Simulation summary

| formula | symmetry | case | method | remark | result |
|---|---|---|---|---|---|
| interstitial O in amorphous In2O3 | - | at a site where it rests at charge 0 as a peroxide ion, with O bonded to In at 2.17 Å, In at 2.46 Å, In at 2.46 Å, and O bonded to In at 2.12 Å, In at 2.22 Å, Fermi level at the conduction band minimum, against ½O2 | HSE | a learned potential made the glass; not checked against measurements, and a related check on crystals missed; a single hole may be bound too weakly; one site in one model; includes a lasting rearrangement of the glass | energy required to form the defect in charge state -1 0.99 eV |
| monoclinic Ga2O3 | - | gallium-site niobium, octahedral Ga site, +2 charge state, free-carrier scattering neglected, defect concentration 1×10²⁰ cm⁻³ | r²SCAN + T-matrix and Boltzmann transport | this method missed its lab check on dopants that give free carriers; the defect's scattering is probably a little low | avg. phonon-defect scattering rate (ΔIFC only, f = 1.5 THz) 3.2 ns⁻¹; avg. phonon-defect scattering rate (ΔIFC only, f = 2 THz) 16 ns⁻¹; avg. phonon-defect scattering rate (ΔIFC only, f = 3 THz) 110 ns⁻¹; avg. phonon-defect scattering rate (ΔIFC only, f = 4 THz) 92 ns⁻¹; avg. phonon-defect scattering rate (ΔIFC only, f = 6 THz) 76 ns⁻¹ |
| H/Si(110) (H-capped everywhere but the reacting site) | - | loss peak (mostly the Si-H stretch of SiH bonded to three Si) in the infrared difference spectrum (after less before, reacting groups only, field normal to the surface, 20 cm-1 line width) of the step PH3(g) → PH2* + H* (at two bonded surface atoms (bare Si and bare Si)), cell area 1.3 nm² | r²SCAN+rVV10 | not checked against measurements; this method's intensities are noisy on Si and Ge, and weak ones by twofold or more; the product may have lower forms | integrated IR intensity of a single line as high as the loss peak, per cell 13 km/mol |
| CH3Cl(a) → CH3(a) + Cl(a) on the Si-terminated (110) face of Mo3Si | - | - | harmonic transition-state theory on optB88-vdW//rev-vdW-DF2 | the same calculation in rev-vdW-DF2 missed its lab check on barriers | base-10 logarithm of the forward reaction rate constant in s⁻¹ at 200 °C 3.3; base-10 logarithm of the forward reaction rate constant in s⁻¹ at 300 °C 4.9; base-10 logarithm of the forward reaction rate constant in s⁻¹ at 400 °C 6.1; 300 °C reverse rate constant per site at unit coverages, log10(k/s⁻¹) -6.5; base-10 logarithm of the reactive sticking coefficient at 300 °C -5.9 |
| amorphous hydrogenated silicon carbonitride (a-SiCN:H) containing 21 at.% hydrogen (Si46N32C26H28 model) | - | one H2O molecule, lowest-energy site in one cell, centered 1.9 Å from the nearest atom of the pristine glass, shortest H–H contact 1.59 Å | r²SCAN on r²SCAN+rVV10 geometries | not checked against measurements; the glass is a bond-switching model; for the intact gas, which may also react with the glass | incorporation energy relative to the isolated gas species (negative if bound) -0.35 eV |
| reaction Rh(hfac)(CO)* → Rh(hfac)* + CO* on Rh(111) | - | hfac: hexafluoroacetylacetonate | harmonic transition-state theory on optB88-vdW//rev-vdW-DF2 | the same calculation in rev-vdW-DF2 missed its lab check on barriers | base-10 logarithm of the forward reaction rate constant in s⁻¹ at 200 °C 7.4; base-10 logarithm of the forward reaction rate constant in s⁻¹ at 300 °C 8.3; base-10 logarithm of the forward reaction rate constant in s⁻¹ at 400 °C 8.9; 300 °C reverse rate constant per site at unit coverages, log10(k/s⁻¹) 10.5 |
| Ru2Al3 | I4/mmm | ruthenium on the aluminum site, 2a sublattice of Al | r²SCAN + dilute-defect thermodynamics | not checked against measurements | effective defect formation energy in the stoichiometric compound at low temperature 1.78 eV |
| the gas-phase ligand exchange CrO2Cl2 + BH3 → CrH(O)2Cl + BH2Cl | - | - | transition-state theory with Eckart tunneling on PW6B95-D3(BJ)//ωB97X-D3(BJ) | not checked against measurements; overstated, as the saddle lies below the reactants | log₁₀[k∞(100 °C)/(cm³ molec⁻¹ s⁻¹)] -11.1; log₁₀[k∞(200 °C)/(cm³ molec⁻¹ s⁻¹)] -11.5; log₁₀[k∞(300 °C)/(cm³ molec⁻¹ s⁻¹)] -11.7; log₁₀[k∞(400 °C)/(cm³ molec⁻¹ s⁻¹)] -11.9 |